Calculated properties

formula & case & theory & remark & lower limit of log10(uptake rate on TiN(100) / uptake rate on Si$_3$N$_4$) at 150 °C & lower limit of log10(uptake rate on TiN(100) / uptake rate on Si$_3$N$_4$) at 250 °C & upper limit of the common logarithm of the ratio of the uptake rate on the (100) surface of TiN to that on Si$_3$N$_4$ at 150 °C & upper limit of the common logarithm of the ratio of the uptake rate on the (100) surface of TiN to that on Si$_3$N$_4$ at 250 °C \\
\hline
bare TiN(100) versus amorphous Si3N4 with 4.3 NH2 and 4.3 NH per nm² & initial uptake of bis(ethylcyclopentadienyl)ruthenium after the inhibitor 3-hexyne (100 Pa; a layer with a one-molecule gap in each cell wherever it stays), precursor at 10 Pa & transition-state theory on rev-vdW-DF2//r²SCAN+rVV10 (no better than guessing on published processes) & this method missed its lab check on sticking probabilities; first steps on ideal surfaces, not a film's selectivity; one patch of a glass that a learned potential made; the limits are for a further step that takes 1 s or no time; the slab has a lower form; this approach missed its lab check on selectivity; uptake on Si3N4 is rough; uptake on TiN(100) is rough & 14.8 & 12.1 & 18.7 & 15.2 \\